DFT results

1. hexagonal CuNaS (P63/mmc): DFT-r2SCAN lattice parameter a 3.898 Å, unit-cell parameter c 8.040 Å, D_calc 3.722 g/cm3, mean NN distance 2.506 Å
2. rhombohedral Cl3Ge (R-3): r2SCAN+rVV10 calculated bandgap 4.0 eV
3. tetragonal MgMnSn (P4/nmm): PBEsol+DMFT maximum PM-phase persistent d-shell moment 4.290 Bohr magnetons, maximum equal-time d-shell moment 4.377 Bohr magnetons
4. orthorhombic Co3Ge2In2 (Immm): DFT-PBEsol DOS near EF (about ±0.2 eV) 0.593 states/eV per atom
5. monoclinic CaI4Tl2 (C2/m), -3.6% strain along [010], no Poisson relaxation: HISS calculated bandgap 3.2 eV
6. YZrIr2Al (I-4m2), -1.2% uniaxial strain along [001]: DFT-PBEsol DOS near EF (about ±0.2 eV) 0.755 states/eV per atom, total energy per atom referenced to zero strain 1.216 meV/atom, uniaxial stress σ (positive in tension) -1.753 GPa
7. cubic Au4Ba4BiSb3 (P-43m): DFT-r2SCAN D_calc 8.093 g/cm3, mean NN distance 3.160 Å, lattice parameter a 7.320 Å, mean bond length between the Ba site and its 4 nearest neighbours 3.170 Å
8. rhombohedral Co3GeRuSi3 (R3): r2SCAN+rVV10 DOS near EF (about ±0.2 eV) 0.370 states/eV per atom, spin polarisation of the electronic states near the Fermi level -50.63 %, max. atomic spin moment ms 0.467 Bohr magnetons
9. tetragonal Au4V (I4/mmm), +1.5% equibiaxial strain in (001): DFT-r2SCAN calculated bandgap 0.0 eV
10. FeCuS (P4/nmm): DFT-HSE06 formation energy per atom 0.4 eV/atom
11. B4AsSb3 (R3m): HSEsol+SOC calculated Eg^dir 1.487 eV
12. cubic AlCuRu2 (Fm-3m): GAM (remark: without LO-TO splitting) highest-frequency Γ mode without LO–TO splitting 353 1/cm
13. hexagonal CInTaTi (P63mc): LAK atomic volume 16 Å^3/atom
14. monoclinic SSe3Si2 (P21): DFT (LDA) hole effective mass mh* harmonically averaged over directions 1.018 m_0, max. Γ phonon freq. (computed cell) 525.4 1/cm, mixing energy relative to SiS2 and SiSe2 in the P21/c structure 1.229 meV/atom
15. hexagonal AlC2GeNb4 (P-6m2): DFT-PBEsol wavenumber of the lowest-lying optical phonon at the Brillouin zone centre (negative if imaginary) 91.67 1/cm, 300 K lattice-scattering resistivity in the basal plane 13.19 uOhm cm, c-axis ρe-ph at room temperature 80.45 uOhm cm, EPC constant λ 0.319, electronic mean free path ℓ at room temperature 9.197 nm
16. β-Mo2O8Zr, uniaxial [100] strain of -1%: DFT-r2SCAN maximum first-shell Mo–neighbour separation r_max 2.041 Å, average lateral strain 0.520 %
17. monoclinic Bi2In2Sn (C2/m), -1% equibiaxial strain in (100): PET-MAD-S 1.6 (machine-learned potential) (remark: doubtful: it relaxed to a cell whose proportions differ from the given one's by over 8%) atomic volume 30 Å^3/atom
18. rhombohedral C4HfSi3 (R3m): LAK hole effective mass mh* harmonically averaged over directions 0.637 m_0
19. rhombohedral AlNTi2 (R3m): r2SCAN+rVV10 atomic volume 13 Å^3/atom
20. rhombohedral Al3GeSc2 (R-3m): DFT-HSE06 elastic constant C33 182.7 GPa, elastic constant C44 79.17 GPa, Hill-averaged Poisson ratio 0.195, longitudinal sound speed in the polycrystalline material 7.100 km s⁻¹, polycrystalline transverse sound velocity 4.372 km s⁻¹, Debye temperature from elastic constants 551.3 K
21. Nb2TiNi (P4mm): DFT-HSE06 (remark: doubtful) ⟨vF⟩ 2.772 10⁵ m/s
22. SrSbAs (P3m1): TASK DOS near EF (about ±0.2 eV) 0.180 states/eV per atom
23. Mo2Ru4AgAl (R-3m), on the lattice of Mo2Ru4CuAl: r2SCAN+SOC DOS near EF (about ±0.2 eV) 0.289 states/eV per atom
24. BaMg3La2 (P4/mmm): sX-LDA DOS near EF (about ±0.2 eV) 0.939 states/eV per atom
25. monoclinic InSe (C2/m), -0.75% equibiaxial strain in (100): HSE06+D3 wavenumber of the lowest-lying optical phonon at the Brillouin zone centre (negative if imaginary) 66.35 1/cm
26. orthorhombic CHf2N2Nb (Imm2): DFT-PBEsol atomic volume 11 Å^3/atom
27. monoclinic BaCd2Cs2Se4 (C2/m), uniaxial [100] strain of +2.4%: DFT-PBEsol wavenumber of the lowest-lying optical phonon at the Brillouin zone centre (negative if imaginary) 33.49 1/cm, average high-frequency dielectric constant 5.162, n_avg (long-wavelength limit, mean over directions) 2.272
28. monoclinic CdS2Sn (C2/m): HSEsol calculated Eg^dir 0.982 eV
29. cubic CdPdScZn (F-43m), using the ScPdAuZn cell parameters: LAK DOS near EF (about ±0.2 eV) 0.542 states/eV per atom, ⟨vF⟩ 5.629 10⁵ m/s
30. InP (P42/mnm): PET-OMAD-S (machine-learned potential) elastic constant C44 22.49 GPa, Hill-averaged Poisson ratio 0.342, empirically estimated Vickers hardness 3.168 GPa, longitudinal sound speed in the polycrystalline material 4.404 km s⁻¹, polycrystalline transverse sound velocity 2.156 km s⁻¹, Debye temperature from elastic constants 240.9 K; vs observed: InP (F-43m): Poisson's ratio 0.36, longitudinal speed of sound 5.13 km/s, Debye temperature 321 K; InP (cubic, F-43m): Knoop hardness 430 kgf/mm²; InP (zincblende, F-43m): transverse speed of sound 3.103 km/s (300 K, one of two shear modes)
31. BaMgO2 (P4/mmm): DFT-HSE06 D_calc 4.858 g/cm3, mean NN distance 2.526 Å, average distance between Mg and its 6 nearest neighbours 2.548 Å, average distance between Ba and its 6 nearest neighbours 2.548 Å
32. orthorhombic N3Ta2Zr (Ima2), using the Ta2NbN3 cell parameters: DFT-PBEsol calculated bandgap 0.0 eV